DFT results

a free-standing (011) film of 7 cation layers cut from non-polar orthorhombic (Pbcn) HfO2, indexed on a 4.9 × 5.7 × 5.2 Å cell, bare | HSE06 on r²SCAN+rVV10 geometries (remark: not checked against measurements) | surface energy γ (mean of both faces): 1.70 J/m^2 | energy above the bulk monoclinic (P21/c) polymorph: 638.7 meV per cation | parent bulk phase energy with the monoclinic (P21/c) bulk set to zero: 65.5 meV per cation | magnitude of the vacuum-level step across the film: 0.00 eV
substrate-free ZrO2 film with a thickness of 6 cation layers, cut parallel to the (100) plane of the polar Pca21 crystal, top and bottom surfaces each with 1 adsorbed HF per 26 Å² cell, polar direction c | LDA on r²SCAN+rVV10 geometries (remark: not checked against measurements) | surface energy γ (mean of both faces, relative to the crystal and free HF at 0 K): 0.05 J/m^2 | ΔE vs. bulk m-phase (P21/c) and free HF at 0 K: 52.3 meV per cation | parent bulk phase energy with the monoclinic (P21/c) bulk set to zero: 40.1 meV per cation | energy of adsorption on the initially bare film, per HF (negative when energetically favoured): -2.717 eV